DFT results

According to r²SCAN, an ordered substitutional alloy with Al occupying 1/16 of the W sites in W (#229) (neutral W15Al supercell, space group Pm-3m) has an average lattice parameter a referred to the host unit cell of 3.159 Å. At the r²SCAN level, an ordered substitutional alloy with Si occupying 1/16 of the Ge sites in Ge (#227) (charge-neutral Ge15Si cell with F-43m symmetry) shows an average lattice parameter a referred to the host unit cell of 5.663 Å. At the r²SCAN level, an ordered alloy with Sc on 1 of 16 Cu sites in Cu (Fm-3m) (neutral Cu15Sc cell of symmetry Im-3m) shows an average lattice parameter a referred to the host unit cell of 3.634 Å. According to r²SCAN, an ordered alloy with Os on 1 of 16 Mo sites in Mo (Im-3m) (neutral Mo15Os cell of symmetry Pm-3m) has an average lattice parameter a referred to the host unit cell of 3.144 Å.